{"formula": "Ba2BiAlO6", "sg": "Fm-3m", "case": "start: HSE06, carriers: electrons", "xc": "G0W0@HSE06, with spin-orbit coupling where it matters, at 300 K", "electron DOS effective mass (G0W0) [m0]": 0.20}
{"formula": "CaV2O6", "sg": "Pmn21", "case": "start: r²SCAN, carriers: electrons", "xc": "G0W0@r2SCAN, with spin-orbit coupling where it matters, at 300 K", "electron DOS effective mass (G0W0) [m0]": 2.74}
{"formula": "HfNiGe", "sg": "F-43m", "xc": "G0W0@r2SCAN, with spin-orbit coupling where it matters, at 300 K", "electron DOS effective mass (G0W0) [m0]": 2.49}
{"formula": "1T-zirconium(IV) selenide", "xc": "G0W0@r2SCAN, with spin-orbit coupling where it matters, at 300 K", "electron DOS effective mass (G0W0) [m0]": 1.67}
{"formula": "MgIn3Sb3Te", "sg": "R3m", "case": "start: r²SCAN, carriers: electrons", "xc": "G0W0@r2SCAN, with spin-orbit coupling where it matters, at 300 K", "electron DOS effective mass (G0W0) [m0]": 0.08}
{"formula": "magnesium polonide (MgPo)", "sg": "R-3m", "case": "start: r²SCAN, carriers: electrons", "xc": "G0W0@r2SCAN, with spin-orbit coupling where it matters, at 300 K", "electron DOS effective mass (G0W0) [m0]": 0.04}
{"formula": "wolframite-type gallium orthotantalate", "xc": "G0W0@r2SCAN, with spin-orbit coupling where it matters, at 300 K", "electron DOS effective mass (G0W0) [m0]": 1.60}
{"formula": "Zr2N2S", "sg": "P-3m1", "xc": "G0W0@r2SCAN, with spin-orbit coupling where it matters, at 300 K", "electron DOS effective mass (G0W0) [m0]": 0.67}
{"formula": "Ge2TeSe", "sg": "R-3m", "xc": "G0W0@r2SCAN, with spin-orbit coupling where it matters, at 300 K", "electron DOS effective mass (G0W0) [m0]": 0.24}
{"formula": "Na6LiSc14As7S14", "sg": "R3", "xc": "G0W0@r2SCAN, with spin-orbit coupling where it matters, at 300 K", "electron DOS effective mass (G0W0) [m0]": 1.85}
{"formula": "HfGeSe3", "sg": "Pnma", "xc": "G0W0@r2SCAN, with spin-orbit coupling where it matters, at 300 K", "electron DOS effective mass (G0W0) [m0]": 1.66}
{"formula": "CdGeS", "sg": "Imm2", "case": "start: r²SCAN, carriers: electrons", "xc": "G0W0@r2SCAN, with spin-orbit coupling where it matters, at 300 K", "electron DOS effective mass (G0W0) [m0]": 0.10}
{"formula": "BeSi5C4N2", "sg": "P-4m2", "case": "start: r²SCAN, carriers: electrons", "xc": "G0W0@r2SCAN, with spin-orbit coupling where it matters, at 300 K", "electron DOS effective mass (G0W0) [m0]": 0.69}
{"formula": "YTa3O6", "sg": "P-62m", "case": "start: r²SCAN, carriers: both", "xc": "G0W0@r2SCAN, with spin-orbit coupling where it matters, at 300 K", "electron DOS effective mass (G0W0) [m0]": 2.77, "hole DOS effective mass (G0W0) [m0]": 0.75}
{"formula": "LiBeP", "sg": "P6_3mc", "case": "start: r²SCAN, carriers: both", "xc": "G0W0@r2SCAN, with spin-orbit coupling where it matters, at 300 K", "electron DOS effective mass (G0W0) [m0]": 2.37, "hole DOS effective mass (G0W0) [m0]": 0.44}
{"formula": "NaScS2", "sg": "R-3m", "xc": "G0W0@r2SCAN, with spin-orbit coupling where it matters, at 300 K", "electron DOS effective mass (G0W0) [m0]": 1.86}
{"formula": "thallium indium selenide (TlInSe2)", "sg": "R3m", "case": "start: r²SCAN, carriers: electrons", "xc": "G0W0@r2SCAN, with spin-orbit coupling where it matters, at 300 K", "electron DOS effective mass (G0W0) [m0]": 0.77}
{"formula": "ZnGa2SnAs4", "sg": "I-42m", "case": "start: r²SCAN, carriers: electrons", "xc": "G0W0@r2SCAN, with spin-orbit coupling where it matters, at 300 K", "electron DOS effective mass (G0W0) [m0]": 0.05}
{"formula": "Ga2Al2C3", "sg": "R-3m", "xc": "G0W0@r2SCAN, with spin-orbit coupling where it matters, at 300 K", "electron DOS effective mass (G0W0) [m0]": 0.73}
{"formula": "TlYTe4", "sg": "I4/mcm", "case": "start: r²SCAN, carriers: electrons", "xc": "G0W0@r2SCAN, with spin-orbit coupling where it matters, at 300 K", "electron DOS effective mass (G0W0) [m0]": 1.59}
{"formula": "K8Bi3Ta5O24", "sg": "R3", "xc": "G0W0@r2SCAN, with spin-orbit coupling where it matters, at 300 K", "electron DOS effective mass (G0W0) [m0]": 1.12}
{"formula": "2H-LiNbSe2", "sg": "P63/mmc", "xc": "G0W0@r2SCAN, with spin-orbit coupling where it matters, at 300 K", "electron DOS effective mass (G0W0) [m0]": 1.87}
{"formula": "Pd2HfS6", "sg": "P-3m1", "xc": "G0W0@r2SCAN, with spin-orbit coupling where it matters, at 300 K", "electron DOS effective mass (G0W0) [m0]": 3.15}
{"formula": "spinel cadmium aluminum oxide", "case": "start: r²SCAN, carriers: electrons", "xc": "G0W0@r2SCAN, with spin-orbit coupling where it matters, at 300 K", "electron DOS effective mass (G0W0) [m0]": 0.33}
{"formula": "Cs2PbCdBr3Cl3", "sg": "R3", "case": "start: r²SCAN, carriers: both", "xc": "G0W0@r2SCAN, with spin-orbit coupling where it matters, at 300 K", "electron DOS effective mass (G0W0) [m0]": 0.86, "hole DOS effective mass (G0W0) [m0]": 1.63}
{"formula": "Sb4TeS5", "sg": "Pmn2_1", "case": "start: r²SCAN, carriers: electrons", "xc": "G0W0@r2SCAN, with spin-orbit coupling where it matters, at 300 K", "electron DOS effective mass (G0W0) [m0]": 1.32}